Formula & Symmetry & Case & Functional & Remark & Result \\
\hline
ceria (CeO$_2$) & Fm$\bar{3}$m & interstitial Ar & r²SCAN & this charge state isn't settled & distance between Ar and its nearest neighbor O in the -1 charge state 2.51 Å \\
surface reaction Al(CH$_3$)$_2$Cl* + CuCl* → Al(CH$_3$)$_2$Cl$_2$* + Cu* on an Al/Cu-terminated η2-CuAl(001) slab in the b < c < a axis setting & - & - & optB88-vdW//rev-vdW-DF2 & the same calculation in rev-vdW-DF2 missed its lab check & E$_a$ relative to separately adsorbed reactants 0.84 eV \\
neighbouring Mn_W + O_Se defect pair in a free-standing 2H-WSe$_2$ monolayer & - & - & rev-vdW-DF2 & its spin or shape changed in this method; such values missed their lab check & (+1/0) level relative to the valence band maximum 0.23 eV; (+1/0) level's depth below the conduction band minimum 1.37 eV; position of the +1/0 defect transition level relative to E$_{vac}$ -5.09 eV; (0/-1) level relative to the valence band maximum 1.29 eV; (0/-1) level's depth below the conduction band minimum 0.30 eV; position of the 0/-1 defect transition level relative to E$_{vac}$ -4.02 eV \\
Si-I & - & substitutional Pt dopant adjacent to interstitial Li, lowest formation energy configuration for each q & DD-r²SCAN & the spin is unsure & lowest eigenvalue of the elastic dipole tensor in charge state +1, with the Fermi level at the VBM (positive for lattice expansion) -3.0 eV; P$_2$ (principal elastic dipole components ordered P$_1$ ≤ P$_2$ ≤ P$_3$, positive = expansive), q = +1, E$_F$ = E$_{VBM}$ -2.2 eV; elastic dipole tensor, max. principal value (q = +1, E$_F$ at VBM, > 0 for expansion) 12.4 eV \\
periclase (MgO) & - & Sc substitutional on Mg adjacent to an O vacancy, q = 0, S = 1/2, approximately C_2v symmetry & DD-PBE0 on HSE06 geometries & - & summed spin population Σρ(Mg) 0.17 electrons; summed spin population Σρ(O) 0.15 electrons; summed spin population Σρ(Sc) 0.68 electrons \\
AlN (P63mc) with C on 6.25% of the Al sites (3.0×10²¹ cm⁻³) & - & periodic array of neutral dopants, at the undoped r2SCAN lattice, site symmetry m, no spin-orbit coupling & r²SCAN & not checked against measurements & energy shift of the top of the valence band on doping, with the cores of the host atoms lined up -0.061 eV; valence-band-edge spectral weight after doping 67 %; C-projected weight of the valence-band edge 1.1 %; spin splitting at the top of the valence band (E$_{minority}$ − E$_{majority}$) 0.025 eV; CBM energy of the doped crystal relative to the pristine CBM, after alignment at the host cores -0.279 eV; spectral weight retained by the conduction band edge 64 % \\
OH/NH-terminated β-Si$_3$N$_4$(0001) with 6.0 OH nm⁻² and 6.0 NH nm⁻² & - & surface O atom (bonded to H and Si, and to Ga of the adsorbate; accepting an H bond from N, donating an H bond to N; 0.1 Å below the adsorbate-free surface's top heavy atom) beside intact adsorbed GaMe3, 0.67 nm⁻² coverage & HSE06 ΔSCF on r²SCAN+rVV10 geometries & its lab check passed, but had no case like this; the surface is metastable, as it has a lower form & BE(O 1s) relative to E$_{vac}$ of the surface prior to adsorption (single-line experimental calibration) 538.08 eV \\
diffusion of the pair of substitutional Sn and a vacancy on Si sites along the (114)[1-10] symmetric tilt grain boundary in C11b MoSi2 & - & - & r²SCAN & not checked against measurements; may be too low, as the bulk's cell is small & migration barrier in the easiest direction minus the bulk's, plus the segregation energy -1.58 eV \\
non-crystalline In–Ga–Zn oxide with [In]:[Ga]:[Zn] = 3:1:1 & - & In atom (bonded to 6 O at 2.10 to 2.34 Å), pristine, quenched model 6 & HSE06 on r²SCAN geometries & such values missed their lab check, which had only other elements; a learned potential made the glass & quadrupole coupling constant C_Q of ¹¹⁵In 184 MHz \\
protonolysis reaction Ga(CH3)3 + (CH3)2NNH2 → Ga(CH3N(CH3)NH)(CH3)2 + CH4 in the gas phase & - & - & CCSD(T)//ωB97X-D3(BJ) & the same calculation in ωB97M-V missed its lab check on activation energies; its basis overbinds saddles with such heavy atoms, so the barrier is probably too low & enthalpy of the singlet transition state relative to the separated reactants at 298 K 53.3 kJ/mol \\
amorphous In-Ga-Zn oxide (In:Ga:Zn = 2:1:2) & - & Ga atom (bonded to 4 O; 3.82 Å from the defect) at an O vacancy (charge 0; the missing O was bonded to 1 In, 1 Ga and 1 Zn; nearest metals Ga at 1.6 Å, In at 1.6 Å, Zn at 2.0 Å, In at 3.3 Å and Zn at 3.4 Å) & r²SCAN & such values missed their lab check; a learned potential made the glass & ⁷¹Ga quadrupolar coupling constant C_Q 27.9 MHz; EFG tensor asymmetry 0.13 \\
HNMe2 adsorbed on hydroxylated α-Al2O3(0001), with 5.1 terminal OH and 5.1 bridging OH per nm² & - & coverage 0.73 per nm², reacted: C2H8N (with H from the surface, unbound) & r²SCAN+rVV10 & not checked against measurements; other products may be lower & reactive chemisorption energy, gas-phase reference (negative = exothermic) -1.95 eV \\
a 6-atom Mn cluster on Ti(0001) & - & lowest form found, unreacted with the surface & RPBE & the same calculation in r2SCAN+rVV10 missed its lab check; a larger cell may hold a lower, longer shape; the slab's magnetism may be an artefact; a cluster changed between flat and heaped in this method; its magnetic state differs between methods & single-atom removal energy, referenced to an isolated adatom on the surface 0.35 eV \\
bare β-Ga2O3(010) & - & C atom (bonded to H and 2 C; one of 3 alike) of intact adsorbed pyridine, coverage 0.73 per nm² & r²SCAN on r²SCAN+rVV10 geometries & the surface is metastable, as it has a lower form & Bader charge on C in the ground state 0.04 e; Q$_{Bader}$ of C (final state, incl. core-hole charge) -1.26 e; ΔN$_{Bader}$ of the adsorbate (core-hole state minus ground state, overestimates charge transfer) 0.21; initial-state C 1s CLS range over like atoms (max − min) 0.30 eV \\
non-crystalline In–Ga–Zn oxide with [In]:[Ga]:[Zn] = 1:2:1 & - & In atom (bonded to 6 O; 3.60 Å from the defect) at interstitial H (charge -1; as H on metal; nearest metals In at 1.7 Å, Ga at 2.5 Å, Ga at 3.1 Å, Ga at 3.1 Å and In at 3.2 Å) & HSE06 on r²SCAN geometries & such values missed their lab check, which had only other elements; a learned potential made the glass; usually not the lowest form at this charge & quadrupole coupling constant C_Q of ¹¹⁵In 256 MHz \\
h-BN & - & C substitutional on B adjacent to a C substitutional on N, at the measured lattice, charge +1, spin 1/2, about C2v symmetry, nucleus: B with 3 N at 1.43 to 1.51 Å, 2.85 Å from the atom with the most spin, mean of 2 alike & r²SCAN on HSE06 geometries & in a test radical the isotropic part was over 25% off the all-electron value & isotropic component of the boron-11 hyperfine interaction -3.68 MHz; ¹¹B anisotropic hyperfine constant b (A∥ = a + 2b) -0.27 MHz \\